DFT results

* CHCC(O)O adsorbed on Ir(100): rev-vdW-DF2 minimum bond length from adsorbed-species carbon to surface iridium 2.07 Å, minimum bond length from adsorbed-species oxygen to surface iridium 2.12 Å, C-H bond length of the adsorbed species 1.10 Å, longest C-C bond length in the adsorbate 1.50 Å, maximum C-O bond length within the adsorbate 1.41 Å